Computed values

1. Ho<sub>3</sub>CoI<sub>3</sub> (space group P2<sub>1</sub>/m, monoclinic): r2SCAN (remark: 4f moments left out) largest atomic moment 0.50 μB, magnetisation 0.00 T, size of the spin polarisation at Fermi level 0.00 %, lead of parallel spins over the best other order -8 meV per magnetic atom
2. Ac2MgSiN4 (space group P21/m): r2SCAN bulk modulus 121 GPa
3. Y3Au7Sn3 (space group P63/m): r2SCAN bulk modulus 95 GPa
4. ordered Mn<sub>3</sub>Fe<sub>2</sub>Ge<sub>2.5</sub>Si<sub>0.5</sub> (space group Amm2, orthorhombic), double counting: fixed, kelvin: 600: r2SCAN+DMFT at 600 K with a fixed double counting, paramagnetic paramagnet's gap by DMFT 0.0 eV, paramagnet's largest lasting local moment along one axis by DMFT 2.87 μB, largest instantaneous local moment along one axis by DMFT 3.20 μB
5. Mn<sub>2</sub>Cr<sub>5</sub>SbO<sub>12</sub> (space group P-3m1, trigonal): r2SCAN+U largest atomic moment 4.02 μB, magnetisation 0.27 T, lead of parallel spins over the best other order -25 meV per magnetic atom
6. (011)-oriented MnAs<sub>2</sub> surface (space group Pnnm, orthorhombic): r2SCAN surface energy 0.84 J/m²
7. Cs<sub>2</sub>LiAlAs<sub>2</sub> (space group Ibam, orthorhombic): diffusion Monte Carlo on cohesion (with LDA's fixed nodes) cohesive energy by diffusion Monte Carlo 2.85 eV per atom
8. Pb<sub>3</sub>TiO<sub>6</sub> (space group Cmc2<sub>1</sub>, orthorhombic): r2SCAN+rVV10 volume 15.2 Å³ per atom
9. (20-21)-oriented NdNiIn surface (space group P-62m, hexagonal), treated as non-magnetic: r2SCAN surface energy 1.13 J/m²
10. Sc<sub>4</sub>Ir<sub>3</sub>Sn (space group P4/mmm, tetragonal): PBEsol volume 17.5 Å³ per atom
11. BiHf<sub>4</sub>Zr<sub>3</sub>O<sub>16</sub> (space group P1, triclinic): r2SCAN volume 11.5 Å³ per atom
12. CaCo<sub>2</sub>Si<sub>2</sub> (space group P4/nmm, tetragonal): r2SCAN volume 14.6 Å³ per atom
13. AgCuMgSiS4 (space group Pc): HSE06 net moment 0.00 μB per atom
14. Tl<sub>2</sub>Pd<sub>3</sub>S<sub>4</sub> (space group Fmmm, orthorhombic): r2SCAN calculated least direct gap 0.89 eV
15. NiPt<sub>3</sub> (space group R-3m, rhombohedral): r2SCAN density 18.54 g/cm³, energy above competing phases 3 meV/atom, cohesive energy 5.52 eV/atom, states at Fermi level 0.77 per eV per atom
16. double perovskite Sr<sub>2</sub>DySbO<sub>6</sub>, Va<sub>O</sub><sup>×</sup>, O-rich conditions: r2SCAN defect formation energy 4.86 eV
17. LaPd<sub>4</sub>ThS<sub>8</sub> (space group I-4, tetragonal): r2SCAN+rVV10 density 6.19 g/cm³, energy above competing phases 84 meV/atom, cohesive energy 4.94 eV/atom, states at Fermi level 0.84 per eV per atom
18. spinel Li<sub>2</sub>ZnMn<sub>3</sub>O<sub>8</sub>: r2SCAN density 4.57 g/cm³, energy above competing phases -26 meV/atom, cohesive energy 4.76 eV/atom [measured: Li2ZnMn3O8 (ordered spinel): density = 4.5 g/cm³ (X-ray density)]
19. WRe2C2 (space group P63/mmc): r2SCAN shear modulus 282 GPa, Young's modulus 690 GPa
20. TiW<sub>2</sub>N<sub>4</sub> (space group P-3m1, trigonal): r2SCAN (remark: the magnetic order is undecided) largest atomic moment 0.36 μB, magnetisation 0.08 T, size of the spin polarisation at Fermi level 50 %, lead of parallel spins over the best other order 1 meV per magnetic atom
21. CsScO2 (space group P63/mmc): HSE06 calculated least direct gap 4.42 eV
22. (01-12)-oriented LaCu<sub>3</sub>As<sub>2</sub> surface (space group P-3m1, trigonal): r2SCAN surface energy 0.69 J/m²
23. Co<sub>2</sub>Si (space group I4/mcm, tetragonal): r2SCAN density 7.37 g/cm³, energy above competing phases 164 meV/atom, cohesive energy 4.84 eV/atom, states at Fermi level 0.27 per eV per atom [measured: Co2Si (Pnma): density = 7.28 g/cm³ (273 K)]
24. LaAgO2 (space group R-3m): HSE06 complexity factor of the electrons in HSE06 3.7, electron mass in HSE06, in the lightest direction 0.69 mₑ, electron mass in HSE06, in the heaviest direction 0.84 mₑ, least vertical distance from the electrons' band to the next, near its edge, in HSE06 2.09 eV, assured complexity factor of the electrons in HSE06 1.1, assured density-of-states mass of the electrons in HSE06 0.78 mₑ